First-principles data

monoclinic Hf3 N8 Si3 (space group C2, no. 5), at 5 GPa / r2SCAN / volume: 11 Å³/atom
Ba3Ga3Si2TaO14 (space group P321) / HSE06@PBE / theoretical smallest direct gap: 5.878 eV
tetragonal C5 Hf2 Ta3 (space group I4/mmm, no. 139) / PET-MAD-S 1.6 (machine-learned potential) / lowest optical phonon at the zone centre (negative if imaginary): 67.90 cm⁻¹
In2TeSe, sheet / PBEsol (remark: doubtful) / electron affinity: 4.1 eV
SiWO5 (space group I4mm) / PBE (remark: doubtful: it includes the strain energy of another functional's geometry) / formation energy: -2.1 eV/atom
hexagonal Bi1 Cu1 (space group P6₃/mmc, no. 194), +2.4% uniaxial strain along [1-100] / PBE / density of states within about 0.2 eV of the Fermi level: 0.425 states/eV per atom / mean Fermi velocity: 8.376 10⁵ m/s / energy relative to the unstrained cell: 2.194 meV/atom / uniaxial stress, positive in tension: 1.454 GPa
tetragonal As1 Bi1 Fe2 K1 (space group I4mm, no. 107), +0.75% biaxial strain in the (100) plane / PBEsol / density of states within about 0.2 eV of the Fermi level: 0.511 states/eV per atom / spin polarisation near the Fermi level: 18.20 % / largest spin moment on one atom: 1.906 μB / energy relative to the unstrained cell: -0.282 meV/atom / mean in-plane stress, positive in tension: -0.371 GPa
tetragonal Ni2 O6 Te1 (space group P4₂/mnm, no. 136), on the lattice of Cr2TeO6 / PBE / mean distance to the nearest neighbour: 1.958 Å / mean distance from the Ni site to its 6 nearest neighbours: 1.966 Å